amorphous Ga-Zn oxide (Ga:Zn = 5:1), Ga atom (bonded to 5 O; 3.34 Å from the defect) at an O vacancy (charge +2; the missing O was bonded to 2 Ga and 1 Zn; nearest metals Zn at 2.2 Å, Ga at 2.4 Å, Ga at 2.9 Å, Zn at 3.3 Å and Ga at 3.3 Å) by HSE06 on r2SCAN geometries (remark: such values missed their lab check; a learned potential made the glass; includes a lasting rearrangement of the glass) => ⁷¹Ga quadrupole coupling constant (C_Q) -7.7 MHz
amorphous Ga-Zn oxide (Ga:Zn = 2:1), Ga atom (bonded to 5 O at 1.89 to 2.00 Å), defect-free, quenched sample 8 by LAK on r2SCAN geometries (remark: such values missed their lab check; a learned potential made the glass) => ⁷¹Ga quadrupole coupling constant (C_Q) 16.4 MHz
In-Ga-Zn oxide (amorphous, 1:4:1 metal atomic ratio), Ga atom (with a share of the trapped electrons; neighbours O at 1.86, 1.86 and 1.95 Å; nearest metal In at 2.59 Å; 3.9 Å from the defect) at interstitial H (charge -1; as a hydroxyl; nearest metals Ga at 2.5 Å, Zn at 2.5 Å, Ga at 2.5 Å, Ga at 2.5 Å and Ga at 2.7 Å) by r2SCAN (remark: such values missed their lab check; a learned potential made the glass; metals trap two of the electrons, and in HSE06 such forms are almost never as stable as charge +1; includes a lasting rearrangement of the glass; the sign means little, as η is near 1) => ⁷¹Ga quadrupole coupling constant (C_Q) 24.9 MHz, quadrupole asymmetry parameter η 0.89
amorphous In-Ga-Zn oxide (In:Ga:Zn = 4:1:1), Ga atom (bonded to 5 O at 1.91 to 1.99 Å), defect-free, quenched sample 5 by LAK on r2SCAN geometries (remark: such values missed their lab check; a learned potential made the glass) => ⁷¹Ga quadrupole coupling constant (C_Q) 9.8 MHz
amorphous indium-gallium oxide (1:2 In:Ga), Ga atom (bonded to 5 O; 2.93 Å from the defect) at an O vacancy holding one H (charge -1; as H on metal; the missing O was bonded to 3 Ga; nearest metals Ga at 1.9 Å, Ga at 2.2 Å, Ga at 2.5 Å, Ga at 2.5 Å and Ga at 2.9 Å) by r2SCAN (remark: such values missed their lab check; a learned potential made the glass; metals trap two of the electrons, and in HSE06 such forms are almost never as stable as charge +1; includes a lasting rearrangement of the glass) => ⁷¹Ga quadrupole coupling constant (C_Q) 12.0 MHz, quadrupole asymmetry parameter η 0.65
amorphous indium-gallium oxide (2:1 In:Ga), Ga atom (bonded to 4 O; 2.69 Å from the defect) at interstitial H (charge +1; as a hydroxyl; nearest metals Ga at 2.4 Å, In at 2.6 Å, Ga at 2.7 Å, In at 2.7 Å and Ga at 2.8 Å) by r2SCAN (remark: such values missed their lab check; a learned potential made the glass) => ⁷¹Ga quadrupole coupling constant (C_Q) -14.3 MHz, quadrupole asymmetry parameter η 0.75
amorphous indium-gallium oxide (1:1 In:Ga), Ga atom (bonded to 4 O; 3.98 Å from the defect) (the lower in coupling of 2 such) at an O vacancy (charge 0; the missing O was bonded to 1 In and 2 Ga; nearest metals Ga at 1.5 Å, Ga at 1.7 Å, In at 2.3 Å, In at 3.5 Å and In at 3.6 Å) by LAK on r2SCAN geometries (remark: such values missed their lab check; a learned potential made the glass) => ⁷¹Ga quadrupole coupling constant (C_Q) -25.2 MHz
low-density non-crystalline InGaZnO4 (mass density 5.53 g/cm³), Ga atom (bonded to 4 O; 2.80 Å from the defect) at interstitial H (charge +1; as a hydroxyl; nearest metals Zn at 2.4 Å, Ga at 2.7 Å, Zn at 2.8 Å, Ga at 2.8 Å and Zn at 2.9 Å) by HSE06 on r2SCAN geometries (remark: such values missed their lab check; a learned potential made the glass; the sign means little, as η is near 1) => ⁷¹Ga quadrupole coupling constant (C_Q) 16.0 MHz
In-Ga-Zn oxide (amorphous, 1:2:1 metal atomic ratio), Ga atom (bonded to 4 O; 3.07 Å from the defect) at an O vacancy (charge 0; the missing O was bonded to 1 In, 1 Ga and 1 Zn; nearest metals Ga at 1.7 Å, Zn at 1.7 Å, In at 2.9 Å, Ga at 3.1 Å and Ga at 3.2 Å) by HSE06 on r2SCAN geometries (remark: such values missed their lab check; a learned potential made the glass; includes a lasting rearrangement of the glass; the sign means little, as η is near 1) => ⁷¹Ga quadrupole coupling constant (C_Q) 13.5 MHz
Ga2O3 with an amorphous structure, Ga atom (bonded to 4 O; 3.80 Å from the defect) at an O vacancy (charge 0; the missing O was bonded to 3 Ga; nearest metals Ga at 1.4 Å, Ga at 1.5 Å, Ga at 2.3 Å, Ga at 3.3 Å and Ga at 3.3 Å) by LAK on r2SCAN geometries (remark: such values missed their lab check; a learned potential made the glass) => ⁷¹Ga quadrupole coupling constant (C_Q) -17.7 MHz
In-Ga-Zn oxide (amorphous, 2:3:1 metal atomic ratio), Ga atom (with a share of the trapped electrons; neighbours O at 1.96, 1.96 and 1.99 Å; nearest metal Zn at 2.32 Å; 2.84 Å from the defect) at interstitial H (charge -1; as a hydroxyl; nearest metals In at 2.6 Å, Ga at 2.8 Å, In at 2.9 Å, Ga at 3.0 Å and In at 3.1 Å) by r2SCAN (remark: such values missed their lab check; a learned potential made the glass; metals trap two of the electrons, and in HSE06 such forms are almost never as stable as charge +1; includes a lasting rearrangement of the glass) => ⁷¹Ga quadrupole coupling constant (C_Q) -31.3 MHz, quadrupole asymmetry parameter η 0.53
amorphous In-Ga-Zn oxide (In:Ga:Zn = 1:3:2), Ga atom (bonded to 4 O; 3.61 Å from the defect) at an O vacancy holding one H (charge -1; as H on metal; the missing O was bonded to 2 Ga and 2 Zn; nearest metals Ga at 1.8 Å, Zn at 2.2 Å, Ga at 2.4 Å, Zn at 3.3 Å and Ga at 3.6 Å) by LAK on r2SCAN geometries (remark: such values missed their lab check; a learned potential made the glass; metals trap two of the electrons, and in HSE06 such forms are almost never as stable as charge +1) => ⁷¹Ga quadrupole coupling constant (C_Q) -19.7 MHz
In-Ga-Zn oxide (amorphous, 1:3:6 metal atomic ratio), Ga atom (bonded to 5 O; 3.13 Å from the defect) at interstitial H (charge -1; as H on metal; nearest metals Zn at 1.7 Å, Zn at 1.8 Å, Zn at 1.9 Å, Zn at 2.4 Å and Ga at 3.1 Å) by HSE06 on r2SCAN geometries (remark: such values missed their lab check; a learned potential made the glass; usually not the lowest form at this charge; includes a lasting rearrangement of the glass) => ⁷¹Ga quadrupole coupling constant (C_Q) 14.0 MHz
amorphous indium-gallium oxide (1:5 In:Ga), Ga atom (bonded to 5 O; 3.07 Å from the defect) at an O vacancy holding one H (charge -1; as H on metal; the missing O was bonded to 1 In and 2 Ga; nearest metals Ga at 1.7 Å, In at 1.9 Å, Ga at 2.1 Å, Ga at 3.1 Å and Ga at 3.6 Å) by r2SCAN (remark: such values missed their lab check; a learned potential made the glass; metals trap two of the electrons, and in HSE06 such forms are almost never as stable as charge +1) => ⁷¹Ga quadrupole coupling constant (C_Q) -18.2 MHz, quadrupole asymmetry parameter η 0.58
amorphous In-Ga-Zn oxide (In:Ga:Zn = 2:1:2), Ga atom (bonded to 4 O; 2.98 Å from the defect) at interstitial H (charge -1; as H on metal; nearest metals Zn at 1.7 Å, Zn at 1.8 Å, In at 3.0 Å, Ga at 3.0 Å and In at 3.2 Å) by HSE06 on r2SCAN geometries (remark: such values missed their lab check; a learned potential made the glass; usually not the lowest form at this charge) => ⁷¹Ga quadrupole coupling constant (C_Q) 15.1 MHz
In-Ga-Zn oxide (amorphous, 2:1:3 metal atomic ratio), Ga atom (bonded to 5 O; 2.70 Å from the defect) at an O vacancy (charge 0; the missing O was bonded to 3 In; nearest metals In at 1.9 Å, In at 2.0 Å, In at 2.6 Å, Ga at 2.7 Å and Ga at 3.2 Å) by r2SCAN (remark: such values missed their lab check; a learned potential made the glass) => ⁷¹Ga quadrupole coupling constant (C_Q) 18.7 MHz, quadrupole asymmetry parameter η 0.29